compound & space group & theory & result \\
\hline
Al$_{2}$La$_{5}$Se$_{2}$ & Cmce & r²SCAN+rVV10 & states at the Fermi level per eV per atom of its element (La 5d) 1.27; states at the Fermi level per eV per atom of its element (La 4f) 0.10; states at the Fermi level per eV per atom of its element (Al 3p) 0.42; states at the Fermi level per eV per atom of its element (Se 4p) 0.061 \\
Ni$_{2}$Hf$_{4}$SbP & Pm & DFT-r2SCAN & states at the Fermi level per eV per atom of its element (Hf 5d) 0.78; states at the Fermi level per eV per atom of its element (Ni 3d) 0.55; states at the Fermi level per eV per atom of its element (Sb 5s) 0.011; states at the Fermi level per eV per atom of its element (Sb 5p) 0.14; states at the Fermi level per eV per atom of its element (P 3p) 0.082 \\
TiHfC$_{2}$ & R-3m & DFT-r2SCAN & states at the Fermi level per eV per atom of its element (Hf 5d) 0.078; states at the Fermi level per eV per atom of its element (Ti 3d) 0.12; states at the Fermi level per eV per atom of its element (C 2p) 0.14 \\
YSc2In9 & P4/mmm & DFT-r2SCAN & states at the Fermi level per eV per atom of its element (Y 4d) 0.53; states at the Fermi level per eV per atom of its element (Sc 3d) 0.72; states at the Fermi level per eV per atom of its element (In 5s) 0.14; states at the Fermi level per eV per atom of its element (In 5p) 0.26 \\
Ca2Pd4GeP3 & P-4m2 & DFT-r2SCAN & states at the Fermi level per eV per atom of its element (Ca 3d) 0.29; states at the Fermi level per eV per atom of its element (Pd 4d) 0.40; states at the Fermi level per eV per atom of its element (Ge 4s) 0.14; states at the Fermi level per eV per atom of its element (Ge 4p) 0.34; states at the Fermi level per eV per atom of its element (P 3p) 0.58 \\
CrWY$_{2}$C$_{3}$ & Cm & DFT-r2SCAN & states at the Fermi level per eV per atom of its element (Y 4d) 0.39; states at the Fermi level per eV per atom of its element (W 5d) 0.55; states at the Fermi level per eV per atom of its element (Cr 3d) 1.13; states at the Fermi level per eV per atom of its element (C 2p) 0.12 \\
V5Mo3 & P4/mmm & DFT-r2SCAN & states at the Fermi level per eV per atom of its element (V 3d) 1.04; states at the Fermi level per eV per atom of its element (Mo 4d) 0.66 \\
Rh2SiSb & Pmc21 & DFT-r2SCAN & states at the Fermi level per eV per atom of its element (Rh 4d) 0.16; states at the Fermi level per eV per atom of its element (Si 3p) 0.12; states at the Fermi level per eV per atom of its element (Sb 5s) 0.020; states at the Fermi level per eV per atom of its element (Sb 5p) 0.10 \\
TlMgGd$_{2}$ & Fm-3m & DFT-r2SCAN & states at the Fermi level per eV per atom of its element (Gd 5d) 0.24; states at the Fermi level per eV per atom of its element (Gd 4f) 0.008; states at the Fermi level per eV per atom of its element (Tl 6s) 0.018; states at the Fermi level per eV per atom of its element (Tl 6p) 0.076 \\
LaAs & Pm-3m & r²SCAN+rVV10 & states at the Fermi level per eV per atom of its element (La 5d) 0.21; states at the Fermi level per eV per atom of its element (La 4f) 0.066; states at the Fermi level per eV per atom of its element (As 4s) 0.003; states at the Fermi level per eV per atom of its element (As 4p) 0.24 \\
CdRu$_{4}$Sc$_{5}$ & P4/mmm & DFT-r2SCAN & states at the Fermi level per eV per atom of its element (Sc 3d) 0.48; states at the Fermi level per eV per atom of its element (Ru 4d) 0.38; states at the Fermi level per eV per atom of its element (Cd 4d) 0.012 \\
Au$_{2}$BaSi$_{2}$ & P4/nmm & DFT-r2SCAN & states at the Fermi level per eV per atom of its element (Ba 5d) 0.48; states at the Fermi level per eV per atom of its element (Au 5d) 0.15; states at the Fermi level per eV per atom of its element (Si 3p) 0.55 \\
AlMgSr & Imm2 & DFT-r2SCAN & states at the Fermi level per eV per atom of its element (Sr 4d) 0.60; states at the Fermi level per eV per atom of its element (Al 3p) 0.45 \\
Ga$_{2}$ZnCuLi$_{4}$ & P-4m2 & DFT-r2SCAN & states at the Fermi level per eV per atom of its element (Cu 3d) 0.11; states at the Fermi level per eV per atom of its element (Zn 3d) 0.012; states at the Fermi level per eV per atom of its element (Ga 4s) 0.042; states at the Fermi level per eV per atom of its element (Ga 4p) 0.71 \\
Sc4Co3Au & P4/mmm & DFT-r2SCAN & states at the Fermi level per eV per atom of its element (Sc 3d) 0.39; states at the Fermi level per eV per atom of its element (Co 3d) 0.15; states at the Fermi level per eV per atom of its element (Au 5d) 0.074 \\
CuYPO & P4/nmm & DFT-r2SCAN & states at the Fermi level per eV per atom of its element (Y 4d) 0.086; states at the Fermi level per eV per atom of its element (Cu 3d) 0.32; states at the Fermi level per eV per atom of its element (P 3p) 0.82; states at the Fermi level per eV per atom of its element (O 2p) 0.042 \\
AuIrLa$_{3}$ & P-1 & DFT-r2SCAN & states at the Fermi level per eV per atom of its element (La 5d) 0.81; states at the Fermi level per eV per atom of its element (La 4f) 0.092; states at the Fermi level per eV per atom of its element (Ir 5d) 0.16; states at the Fermi level per eV per atom of its element (Au 5d) 0.059 \\
Sc$_{8}$P$_{3}$Te$_{4}$Se & R-3m & DFT-r2SCAN & states at the Fermi level per eV per atom of its element (Sc 3d) 0.72; states at the Fermi level per eV per atom of its element (P 3p) 0.039; states at the Fermi level per eV per atom of its element (Te 5s) 0.004; states at the Fermi level per eV per atom of its element (Te 5p) 0.075; states at the Fermi level per eV per atom of its element (Se 4p) 0.042 \\
Sr2RhPt3In4 & P-4m2 & DFT-r2SCAN & states at the Fermi level per eV per atom of its element (Sr 4d) 0.33; states at the Fermi level per eV per atom of its element (Rh 4d) 0.36; states at the Fermi level per eV per atom of its element (Pt 5d) 0.20; states at the Fermi level per eV per atom of its element (In 5s) 0.069; states at the Fermi level per eV per atom of its element (In 5p) 0.44 \\
Pd$_{3}$La$_{2}$P$_{4}$ & P-4m2 & DFT-r2SCAN & states at the Fermi level per eV per atom of its element (La 5d) 0.33; states at the Fermi level per eV per atom of its element (La 4f) 0.099; states at the Fermi level per eV per atom of its element (Pd 4d) 0.26; states at the Fermi level per eV per atom of its element (P 3p) 0.28 \\
GaCoMnV & P-43m & DFT-r2SCAN & states at the Fermi level per eV per atom of its element (V 3d) 0.74; states at the Fermi level per eV per atom of its element (Mn 3d) 0.66; states at the Fermi level per eV per atom of its element (Co 3d) 0.45; states at the Fermi level per eV per atom of its element (Ga 4s) 0.007; states at the Fermi level per eV per atom of its element (Ga 4p) 0.10 \\
La3Rh2Cu2Ge2Si2 & Immm & DFT-r2SCAN & states at the Fermi level per eV per atom of its element (Si 3p) 0.32 \\
Zn$_{8}$Ni$_{4}$Y & I4/mmm & DFT-r2SCAN & states at the Fermi level per eV per atom of its element (Y 4d) 1.24; states at the Fermi level per eV per atom of its element (Ni 3d) 0.58; states at the Fermi level per eV per atom of its element (Zn 3d) 0.014 \\
Ir$_{2}$RhCr & Ama2 & DFT-r2SCAN & states at the Fermi level per eV per atom of its element (Cr 3d) 1.02; states at the Fermi level per eV per atom of its element (Rh 4d) 0.81; states at the Fermi level per eV per atom of its element (Ir 5d) 0.68 \\